compound & symmetry & case & functional & remark & highest-frequency Γ mode without LO–TO splitting [cm-1] \\
\hline
Al6 Ga1 P7 & I-4m2 & - & PET-OMat-S+D3(BJ) (machine-learned potential) & without LO-TO splitting & 491 \\
lanthanum yttrium oxide & P3m1 & -2.4% biaxial strain in the (11-20) plane & GGA-PBE & without LO-TO splitting & 491 \\
tantalum digermanide & I4/mmm & on the lattice of MoGe2 & GGA-PBEsol & doubtful: differences from other cells or methods may come from unequal k-meshes, smearings or other settings; without LO-TO splitting & 256 \\
Fe9PtNi2 & P4/mmm & - & MACE-MPA-0 (machine-learned potential) & without LO-TO splitting & 256 \\
RuPt & P4/mmm & +1.6% biaxial strain in the (001) plane & PET-OMAD-S (machine-learned potential) & without LO-TO splitting & 197 \\
nickel bromide & - & sheet & PW91+U & without LO-TO splitting & 226 \\
Al1 Bi2 O6 Ti1 & R3 & - & MACE-MPA-0 (machine-learned potential) & without LO-TO splitting & 594 \\
ordered Cd0.5Zn0.5O & P3m1 & +4.5% biaxial strain in the (0001) plane & PBE+D4 & without LO-TO splitting & 487 \\
ordered Cd0.5Zn0.5S & P3m1 & - & GGA-PBEsol & without LO-TO splitting & 325 \\
fluorite-type cobalt disilicide & Fm-3m & +1.6% biaxial strain in the (001) plane & GFN1-xTB (tight binding) & without LO-TO splitting & 334 \\
Ag1 O1 S1 Y1 & P3m1 & - & SevenNet-l3i5 (machine-learned potential) & without LO-TO splitting & 433 \\
TiN & Fm-3m & on the lattice of ZrN & GGA-PBE & without LO-TO splitting & 254 \\
Ag5 Au1 Cl6 & R3 & - & PET-OMat-S (machine-learned potential) & without LO-TO splitting & 242 \\
tungsten disulfide & - & sheet, +1.5% biaxial strain in its plane & MACE-MPA-0 (machine-learned potential) & without LO-TO splitting & 412 \\
InGa2AlO6 & R3 & - & MACE-MPA-0 (machine-learned potential) & without LO-TO splitting & 650 \\
Cd1 Pb1 S2 & P-4m2 & on the lattice of CdHgS2 & r²SCAN & without LO-TO splitting & 315 \\